RhTe3 (Im-3) / DFT-r2SCAN / total magnetic moment per atom 0.00 μB per atom
(10-14)-oriented N2NbZr surface (R-3m) / DFT-r2SCAN / electron work function 2.44 eV
(102)-oriented Ni5Si3 surface (Amm2), treated as non-magnetic / DFT-r2SCAN / E_surf 1.50 J/m²
Na4P2Zn (R-3m) / r²SCAN+rVV10 / bulk elastic modulus 27 GPa
Cu2GeO3 (C222_1) / DFT-HSE06 / heat of formation -1.03 eV atom⁻¹
C3MoNbSc (P3m1) / DFT-PBEsol / heat of formation -0.47 eV atom⁻¹
Li2N7Sc2Y4 (R-3m) / DFT-r2SCAN / heat of formation -1.62 eV atom⁻¹
ordered Cs1.5K0.5ReN3 (Aem2) / DFT-r2SCAN / ρ_calc 5.35 g/cc / formation energy with respect to competing phases 9 meV/atom / cohesive energy E_c 4.37 eV atom⁻¹
Al2S3 (I4_1/amd) / DFT-HSE06 / heat of formation -1.21 eV atom⁻¹; vs measured: Al2S3 (P61): formation enthalpy -724 kJ/mol (single crystal, 298 K)
AsCd2GaS2 (Pmn2_1), bands: hse06, direction: fastest, kelvin: 300, field: 100, length: 50 / ensemble Monte Carlo (on r²SCAN's valleys corrected by HSE06) / average electron velocity over the first 50 nm at 100 kV/cm 3.66 10⁷ cm/s / electron drift mobility in the field direction from Monte Carlo simulation 1500 cm2/V·s
Te2S (C2), temperature: 300 / r²SCAN+rVV10 / lattice thermal conductivity along the c axis at 300 K (BTE, r2SCAN) 3.39 W/(m K)
N2TaTi (P6_3/mmc) / r²SCAN+rVV10, for the best-conducting or the mean polarisation (remark: above a zero of ε1 at 3.52 eV that is too damped to count) / lowest plasmon energy for the electric field along the most conductive direction or averaged over directions 9.96 eV
IrMgS3Sb (P2_1) / HSE06, on the structure from r²SCAN+rVV10 / high-frequency dielectric constant (HSE06) 10.12
α-N2SZr2 / r²SCAN+rVV10 / total magnetic moment per atom 0.00 μB per atom
AuO2Sc (R-3m), temperature: 300 / Boltzmann equation in r²SCAN / r2SCAN BTE lattice thermal conductivity at 300 K, averaged over x, y and z 17.81 W/(m K) / worst-direction phonon thermal conductivity k_ph at 300 K (Boltzmann transport, r2SCAN) 15.59 W/(m K) / κ_L,max/κ_L,min at 300 K (r2SCAN, BTE) 1.43 / average frequency-normalised phonon linewidth at 300 K (Boltzmann transport, r2SCAN) 1.61 % / fraction of the phonon thermal conductivity carried by interband tunneling at 300 K (r2SCAN BTE) 0.81 %
ordered Mg0.5Cd0.25Zn0.25Te (Cm) / r²SCAN+rVV10 / heat of formation -0.77 eV atom⁻¹
(10-14)-oriented Al4CaGe2Ni surface (R-3m), treated as non-magnetic / DFT-r2SCAN / E_surf 0.98 J/m²
NiWO(PO4)2 (Pnma), (001) surface / r²SCAN+U / E_surf 0.53 J/m²
B2Ca2O5 (P2_1/c) / DFT-r2SCAN / bulk elastic modulus 89 GPa
InS3Sb (P2_1/m) / optB86b-vdW / ρ_calc 4.26 g/cc / formation energy with respect to competing phases 33 meV/atom
AsNaP2S6 (P1), wavelength: 1550 / at 1550 nm, r²SCAN carried to HSE06's gap by Miller's rule / maximum phase-matched d_eff at 1550 nm 25.25 pm/V / nonlinear optical figure of merit d²/n³ for phase matching at 1550 nm 48.71 pm²/V² / powder SHG coefficient at 1550 nm 31.06 pm/V / maximum SHG coefficient d for parallel pump and harmonic polarizations at 1550 nm 70.41 pm/V
PS3V (C2/m) / r²SCAN+rVV10 / heat of formation -0.80 eV atom⁻¹
Cu3Hg2Ga3Ge4Te16 (P-4) / Boltzmann equation in r²SCAN / fraction of the phonon thermal conductivity carried by interband tunneling at 300 K (r2SCAN BTE) 7.23 % / κ_L,max/κ_L,min at 300 K (r2SCAN, BTE) 1.40 / worst-direction phonon thermal conductivity k_ph at 300 K (Boltzmann transport, r2SCAN) 1.02 W/(m K) / average frequency-normalised phonon linewidth at 300 K (Boltzmann transport, r2SCAN) 2.02 % / r2SCAN BTE lattice thermal conductivity at 300 K, averaged over x, y and z 1.29 W/(m K)
half-Heusler HfPdSn (F-43m) / DFT-r2SCAN / bulk elastic modulus 135 GPa